Simulation summary

LaAg2AlIn [I4mm], 3 + 3 superlattice | LAK | density of states within about 0.4 eV of the Fermi level 0.569 states/eV per atom
Ga2Al2CoFe2 [Fmmm, no. 69], superlattice period 1 + 1 | OFR2 (remark: doubtful: the average over energy may be far from the value at the Fermi level itself, and can even change the other way) | density of states within about 0.4 eV of the Fermi level 0.635 states/eV per atom
V4InGaC2 [P-6m2], 3 + 3 superlattice | r²SCAN | density of states within about 0.4 eV of the Fermi level 0.608 states/eV per atom
Ti3Zn [Pm-3m] | r²SCAN | density of states within about 0.4 eV of the Fermi level 1.119 states/eV per atom
Cs5KSbAs [P-6m2], 1 + 1 superlattice | TM | density of states within about 0.4 eV of the Fermi level 0.626 states/eV per atom
AlCuNiHf [P-3m1, no. 164] | optB86b-vdW | density of states within about 0.4 eV of the Fermi level 0.492 states/eV per atom
PdNiSi [P4/nmm, no. 129] | LAK | density of states within about 0.4 eV of the Fermi level 0.168 states/eV per atom
WMoB [P4/mbm, no. 127], superlattice period 1 + 1 | LDA | density of states within about 0.4 eV of the Fermi level 0.597 states/eV per atom